Calculated properties

| formula | case | functional | remark | net growth per cycle (GPC) of Rh at 100 °C [atoms/nm²] |
|---|---|---|---|---|
| thermal ALD of Rh on Rh(211) from RhCp(CO)2, then NH3 | doses: 10 Pa for 2 s then 100 Pa for 10 s, with 5 s purges | a mean-field microkinetic model on rev-vdW-DF2 (worse than guessing on published processes) | this model missed its lab check; every site acts as a step edge in the model; the precursor already loosens a ligand as it lands; the model has no sink for the precursor's carbon, so any that stays limits growth; no growth of Rh, with solid C favoured; that may be false, as this functional puts deposition too far uphill | 0.00 |